Simulation summary

A defect pair of N at the O position and the F interstitial (N(O)–F(i)) in m-ZrO2 (charge -1, spin 1/2, on the O site with 3 Zr at a mean 2.09 Å, about C1 symmetry, nucleus: Zr with 6 O at 2.05 to 2.32 Å and 1 N at 2.18 Å, 2.18 Å from the atom with the most spin) was studied in r²SCAN on HSE06 geometries (remark: this charge is never the stable one; the isotropic part is numerically unsure by about 3 MHz; the isotropic part lacks core polarization; in a test radical the isotropic part was over 25% off the all-electron value), where its ⁹¹Zr isotropic hyperfine coupling constant equals 10.7 MHz.
Within DD-PBE0 on HSE06 geometries, Al on Hf's site next to W on Hf's site in HfZrO4 [Pc] (polar orthorhombic phase, Hf and Zr in alternate (001) planes, charge -1, spin 1, about C1 symmetry, nucleus: Zr with 7 O at 2.09 to 2.29 Å, 3.38 Å from the atom with the most spin) (remark: hardly checked against measurements for such a metal; the isotropic part is numerically unsure by about 3 MHz; the isotropic part lacks core polarization) is found to have a ⁹¹Zr isotropic hyperfine coupling constant of -6.52 MHz.
Within r²SCAN on HSE06 geometries, Zr at the Al position (ZrAl) in wurtzite AlN [P63mc] (charge -1, spin 1, about C3v symmetry, nucleus: Zr with 5 N at 2.14 to 2.66 Å, part of the defect and with the most spin) (remark: hardly checked against measurements for such a metal; much of the isotropic part may be the PAW potential's error; the isotropic part is numerically unsure by about 3 MHz; the orbital term is left out, and may be large; the isotropic part lacks core polarization; in a test radical the isotropic part was over 25% off the all-electron value) is found to have a ⁹¹Zr isotropic hyperfine coupling constant of 60.1 MHz.